Simulation summary

Crystal, Symmetry, System, Theory, Remark, Result
MnPd2Sn, Fm-3m, "(110) surface, 4.5 Å film", DFT-HSE06, -, electronic DOS in a window of about ±0.2 eV centered on the Fermi energy 0.424 states/eV per atom; spin polarization near E_F 3.23 %; highest spin moment of any atom 4.557 μ_B
Y2Sb, "P4/nmm, #129", "(100) slab, 6.6 Å film", DFT-PBEsol, -, electronic DOS in a window of about ±0.2 eV centered on the Fermi energy 1.266 states/eV per atom
SrFe2NAs, "Cmcm, #63", "(100) slab, 5.8 Å film", DFT-PBEsol, -, electronic DOS in a window of about ±0.2 eV centered on the Fermi energy 1.012 states/eV per atom; spin polarization near E_F -36.13 %; highest spin moment of any atom 0.823 μ_B
Rh2Pd, "I4/mmm, #139", "(100) slab, 8.1 Å film", r2SCAN+SOC, -, electronic DOS in a window of about ±0.2 eV centered on the Fermi energy 1.740 states/eV per atom
La8Zn, "I4/mmm, #139", "(110) slab, 7.5 Å film", r2SCAN+SOC, -, electronic DOS in a window of about ±0.2 eV centered on the Fermi energy 1.349 states/eV per atom
Sc3Se, "Cmcm, #63", -, WC, -, electronic DOS in a window of about ±0.2 eV centered on the Fermi energy 1.070 states/eV per atom
Ti2InS, R3m, "(11-20) surface, 6.7 Å film", DFT-PBEsol, -, electronic DOS in a window of about ±0.2 eV centered on the Fermi energy 1.047 states/eV per atom
Mg4Ag5Sn, "P4/mmm, #123", -, DFT-HSE06, -, electronic DOS in a window of about ±0.2 eV centered on the Fermi energy 0.247 states/eV per atom
Ir2Co5, C2/m, "(001) surface, 5.6 Å film", mTASK, -, electronic DOS in a window of about ±0.2 eV centered on the Fermi energy 0.694 states/eV per atom; spin polarization near E_F -55.89 %; highest spin moment of any atom 2.354 μ_B
Sc5Cu4Al, -, "(101) film, about 13 Å thick ({510} on the underlying cubic axes), with Ag for the outermost Cu", DFT-HSE06, -, electronic DOS in a window of about ±0.2 eV centered on the Fermi energy 0.481 states/eV per atom; spin polarization near E_F -3.48 %; highest spin moment of any atom 0.269 μ_B
Fe2Pt3, "Fdd2, #43", "(100) slab, 6.9 Å film", HSEsol, -, electronic DOS in a window of about ±0.2 eV centered on the Fermi energy 0.275 states/eV per atom; spin polarization near E_F -29.11 %; highest spin moment of any atom 3.657 μ_B
MnFe, "P-6m2, #187", -, N12, -, electronic DOS in a window of about ±0.2 eV centered on the Fermi energy 1.261 states/eV per atom; average v_F 3.402 10⁵ m/s
HfTi3C2N2, R3m, "(11-20) surface, 7.7 Å film", DFT-r2SCAN, -, electronic DOS in a window of about ±0.2 eV centered on the Fermi energy 0.328 states/eV per atom
ZrTa5Mo6, Immm, "(001) surface, 20.4 Å film", DFT-PBEsol, -, electronic DOS in a window of about ±0.2 eV centered on the Fermi energy 0.845 states/eV per atom
W2RuNi, -, "(100)-oriented slab, about 8 Å thick ({110} on the underlying tetragonal axes), with Rh for the outermost Ni", vdW-DF3-opt2, -, electronic DOS in a window of about ±0.2 eV centered on the Fermi energy 0.982 states/eV per atom
Pd5SnTe2, I4/mmm, "sheet, 1 layer", r2SCAN+D3(BJ)-ATM+SOC, -, electronic DOS in a window of about ±0.2 eV centered on the Fermi energy 0.427 states/eV per atom
BaSr2Au6, -, "(10-10) film, about 7 Å thick ({11-20} on the underlying hexagonal axes), with Pt for the outermost Au", DFT-PBEsol, -, electronic DOS in a window of about ±0.2 eV centered on the Fermi energy 0.759 states/eV per atom
Nb2WMo8, "C2/m, #12", "(100) slab, 7.8 Å film", DFT-HSE06, -, electronic DOS in a window of about ±0.2 eV centered on the Fermi energy 0.741 states/eV per atom
YTe2, "P4/nmm, #129", "(100) slab, 6.6 Å film", optPBE-vdW, -, electronic DOS in a window of about ±0.2 eV centered on the Fermi energy 0.799 states/eV per atom
FeCo3Ni2, "C2/m, #12", "(100) slab, 10.4 Å film", DFT-PBEsol, -, electronic DOS in a window of about ±0.2 eV centered on the Fermi energy 1.131 states/eV per atom; spin polarization near E_F -69.17 %; highest spin moment of any atom 2.551 μ_B
Pd2Si, P4/nmm, -, DFT-PBEsol, -, electronic DOS in a window of about ±0.2 eV centered on the Fermi energy 0.138 states/eV per atom; modulus of rigidity (Hill average) 59.37 GPa; aggregate Young's modulus Y (VRH) 161.3 GPa; elastic stiffness constant C11 229.8 GPa; elastic stiffness constant C12 174.3 GPa; elastic stiffness constant C13 141.1 GPa
Zr2IrP, P21/m, "(010) surface, 3.8 Å film", SG4, -, electronic DOS in a window of about ±0.2 eV centered on the Fermi energy 0.828 states/eV per atom
LaNi2SnP, "P4/nmm, #129", -, DFT-r2SCAN, -, electronic DOS in a window of about ±0.2 eV centered on the Fermi energy 0.590 states/eV per atom
Ni5SnAs2, -, "(001)-oriented slab, about 11 Å thick (on the ordered crystal's own axes), with P for the outermost As", MS1, -, electronic DOS in a window of about ±0.2 eV centered on the Fermi energy 0.605 states/eV per atom
Ti2TaW2Mo4, C2/m, -, DFT-r2SCAN, -, electronic DOS in a window of about ±0.2 eV centered on the Fermi energy 0.726 states/eV per atom
Zr2NbIn, "P4/mmm, #123", "(110) slab, 7.5 Å film", HSE12s+SOC, -, electronic DOS in a window of about ±0.2 eV centered on the Fermi energy 1.021 states/eV per atom
TiWB2, "Pmc21, #26", -, BLYP, -, electronic DOS in a window of about ±0.2 eV centered on the Fermi energy 0.198 states/eV per atom
Y2Pt4InAl, "P-3m1, #164", "(10-10) slab, 3.8 Å film", DFT-PBEsol, doubtful, electronic DOS in a window of about ±0.2 eV centered on the Fermi energy 0.612 states/eV per atom
MnGa2S4, "R3m, #160", "two-dimensional crystal, 2 layers", rev-vdW-DF2, -, electronic DOS in a window of about ±0.2 eV centered on the Fermi energy 0.314 states/eV per atom; spin polarization near E_F -0.51 %; highest spin moment of any atom 3.867 μ_B
Pd3Te2, "Ibam, #72", "(010) slab, 5.5 Å film", HSE12, -, electronic DOS in a window of about ±0.2 eV centered on the Fermi energy 0.477 states/eV per atom
Y4CuZn2Ga, R-3m, "(11-20) surface, 12.4 Å film", DFT-HSE06, -, electronic DOS in a window of about ±0.2 eV centered on the Fermi energy 0.614 states/eV per atom
NbW, "P4/nmm, #129", -, r2SCAN+SOC, -, electronic DOS in a window of about ±0.2 eV centered on the Fermi energy 0.618 states/eV per atom